Computed values

[RPBE//rev-vdW-DF2] C–H bond cleavage in adsorbed 1,3-cyclohexadiene to give cyclo[CH2CHCHCHCHCH]* and H* on Ni(111), chd: 1,3-cyclohexadiene: activation barrier from the adsorbed reactant = 0.30 eV, energy of the transition state relative to the gas-phase reactant = 0.18 eV
[HSE06-D3(BJ)//r2SCAN+rVV10] Cl-passivated Si(001)-(2×1), reaction Ge2H6(g) + Cl* → GeH3* + GeH3Cl(g) (exchange with a surface group; the two bonds swap partners) at a surface Ge atom next to Ge, lateral cell area of 2.36 nm² (remark: not checked against measurements): activation barrier (from the adsorbed state) = 2.12 eV, transition-state energy (relative to the separated reactants) = 1.81 eV, reverse barrier (from the adsorbed products) = 2.17 eV
[LAK on r2SCAN geometries] amorphous phase of In-Ga-Zn-O with 3:1:2 cation stoichiometry, O atom (bonded to 2 In and 2 Zn; 3.58 Å from the defect) at an O vacancy holding two H (charge +2; as one H on metal and a hydroxyl; the missing O was bonded to 2 In, 1 Ga and 1 Zn; nearest metals In at 2.0 Å, In at 2.2 Å, Ga at 2.2 Å, Zn at 2.9 Å and Ga at 3.4 Å) (remark: such values missed their lab check; a learned potential made the glass): quadrupole coupling C_Q of ¹⁷O = 2.61 MHz
[r2SCAN+rVV10] hydrogenated amorphous silicon, with 10% H (modelled as H12Si108), reaction Si-H + H2 → Si-H + H2 of one molecule with one Si-H bond, at one 1.5 Å bond picked for a low product, with the attacked Si bonded to 1 H and 3 Si, and the leaving H to 1 Si (remark: barely checked against measurements; a learned potential made the glass; other bonds change too; some cells of the glass have a lower form; probably about 0.2 eV too low, to judge by coupled cluster on molecules; counted from a lower form of the glass): transition-state energy (relative to the free gas and the empty glass) = 2.44 eV
[ωB97X-D3(BJ)] transition state of the gas-phase reaction Ru(C6H6) + C6H5OH → RuH(OC6H5)(C6H6), triplet path; second reactant: a molecular model of a phenolic hydroxyl; surface modeled: an oxidised carbon mask, or a resist (remark: another of the model's groups binds in the highest saddle, which may lie too low): magnitude of the imaginary frequency = 1011 cm-1, Ru-C distance (additional bond between the two reactants) = 2.30 Å, total Hirshfeld charge on the first reactant's atoms = 0.25 e, net spin population on the first reactant's atoms = 1.32
[harmonic transition-state theory on optB88-vdW//rev-vdW-DF2] the reaction RuH2* + H* → RuH* + H2* on Ru(0001) (remark: the same calculation in rev-vdW-DF2 missed its lab check on barriers): log10 of the forward rate constant in s⁻¹ (200 °C, per site at unit coverages) = 3.9, log10 of the forward rate constant in s⁻¹ (300 °C, per site at unit coverages) = 5.9, log10 of the forward rate constant in s⁻¹ (400 °C, per site at unit coverages) = 7.2, log10 of the backward rate constant in s⁻¹ (300 °C, per site at unit coverages) = 10.3
[scalar-relativistic r2SCAN] isolated neutral Rb–Pt diatomic system, projectile: Rb, target: Pt at rest, energy: lab frame, scattering: classical, potential: repulsive part, state: lowest found (remark: not checked against measurements): nuclear stopping cross section (at 144 eV) = 304 eV Å², nuclear stopping cross section (at 431 eV) = 603 eV Å², nuclear stopping cross section (at 1438 eV) = 1160 eV Å², nuclear stopping cross section (at 4314 eV) = 1920 eV Å²
[ωB97M-V//ωB97X-D3(BJ)] gaseous C4F6 (SMILES FC1(F)[C]C(F)(F)C1(F)F) (remark: not checked against measurements): adiabatic ionization energy (the cation is rearranged) = 6.85 eV
[ωB97M(2)//PBE0-D3(BJ)] the gas-phase reaction ZrCp2Cl2 + NH3 → ZrCpCl2(NH2) + CpH (remark: not checked against measurements; the barrier from the reactants' complex may be much higher): activation enthalpy at 298 K (one step, from separated reactants) = 149.6 kJ/mol
[scalar-relativistic PBE0] isolated neutral Mg–W diatomic system, lowest potential curve found, separated-atom asymptote set to zero (remark: not checked against measurements): interaction energy (0.25 Å apart) = 8433.4 eV, interaction energy (0.3 Å apart) = 5354.5 eV, interaction energy (0.35 Å apart) = 3567.7 eV, interaction energy (0.4 Å apart) = 2478.8 eV, interaction energy (0.45 Å apart) = 1772.4 eV, interaction energy (0.5 Å apart) = 1287.2 eV
[ωB97M-V//ωB97X-D3(BJ)] gaseous SiEt(OMe)3, name: ethyltrimethoxysilane (remark: not checked against measurements): vertical ionization energy = 9.99 eV, adiabatic ionization energy = 8.95 eV
[detailed balance with unit sticking on RPBE//rev-vdW-DF2] Al(CH2CHCH2)Cl2/CoAl(110) with mixed Al/Co termination (remark: the same calculation in rev-vdW-DF2 missed its lab check on binding energies; some starts fell apart, so it may be short-lived): log10 of the desorption rate constant in s⁻¹ (200 °C) = 3.6, log10 of the desorption rate constant in s⁻¹ (300 °C) = 6.3, log10 of the desorption rate constant in s⁻¹ (400 °C) = 8.1
[DD-r2SCAN] HZO (#7), platinum-on-hafnium substitution, spin magnetic moments of 1 and 0 μB in charge states -1 and -2, respectively, metastable in charge state -1 (remark: the host also self-traps holes; such barriers missed their lab check, and real ones can be far lower): Marcus capture barrier (hole capture at charge -2) = 0.31 eV
[harmonic transition-state theory on RPBE//rev-vdW-DF2] dissociation of adsorbed HCN into CH* and N* on Si-terminated Mo5Si3(110): log10 of the forward rate constant in s⁻¹ (200 °C) = 4.0, log10 of the forward rate constant in s⁻¹ (300 °C) = 5.6, log10 of the forward rate constant in s⁻¹ (400 °C) = 6.7, log10 of the backward rate constant in s⁻¹ (300 °C, per site at unit coverages) = -1.1, log10 of the reaction probability per collision from the gas (300 °C) = -4.1
[harmonic transition-state theory on rev-vdW-DF2] reaction SiH4* → SiH3* + H* on Ni-terminated δ-Ni2Si(100) (axes b < a < c) precovered with 1.9 (EtCp) per nm², lateral cell area: 1.57 nm² (remark: this method missed its lab check on clean surfaces' barriers; it may split as it lands): log10 of the forward rate constant in s⁻¹ (200 °C) = 11.4, log10 of the forward rate constant in s⁻¹ (300 °C) = 11.8, log10 of the forward rate constant in s⁻¹ (400 °C) = 12.1
[r2SCAN ΔSCF on HSE06 geometries] SiO2/Si(001) (model 3), added F atom (bonded to 1 Si at 1.58 Å; 5.4 Å into the amorphous SiO2 from the interface) at an O dangling bond (backed by one Si) with F in place of the O (charge 0; 5.4 Å into the amorphous SiO2 from the interface) in a stack (remark: atoms' shifts narrowly missed their lab check; one small model of the interface): core-level F 1s binding energy (from the valence band maximum of Si, calibrated to one measured line) = 686.72 eV